{"formula": "Mo3Ta2 (0001)", "sg": "R-3m", "case": "thickness t = 9.3 Å", "xc": "AM05", "remark": "doubtful: it includes the strain energy of another functional's geometry", "γ_surf [J/m²]": 3.82}
{"formula": "In3Cu (110)", "sg": "P21/m", "case": "thickness t = 3.5 Å", "xc": "r2SCAN+D4", "γ_surf [J/m²]": 0.73}
{"formula": "ScHfAg", "sg": "Pnma", "case": "(001) surface, 12.1 Å film", "xc": "HSE06", "remark": "doubtful: it includes the strain energy of another functional's geometry", "γ_surf [J/m²]": 2.18}
{"formula": "Pb6MgS7 (001)", "sg": "C2/m", "case": "thickness t = 9.1 Å", "xc": "HSEsol", "remark": "doubtful: it includes the strain energy of another functional's geometry", "γ_surf [J/m²]": 0.24}
{"formula": "Zn2BaAsSb (100)", "sg": "P4/nmm", "case": "thickness t = 4.8 Å", "xc": "r2SCAN+SOC", "remark": "doubtful: it includes the strain energy of another functional's geometry", "γ_surf [J/m²]": 0.48}
{"formula": "InCu3 (100)", "sg": "I4/mmm", "case": "thickness t = 7.6 Å", "xc": "MACE-MPA-0 (machine-learned potential)", "γ_surf [J/m²]": 1.05}
{"formula": "Pt4Rh4Ru (100)", "sg": "I4/mmm", "case": "thickness t = 8.2 Å", "xc": "r²SCAN", "γ_surf [J/m²]": 2.37}
{"formula": "AuPtMg2Ba (100)", "sg": "I4mm", "case": "thickness t = 6.6 Å", "xc": "PET-MAD-S 1.6 (machine-learned potential)", "γ_surf [J/m²]": 0.91}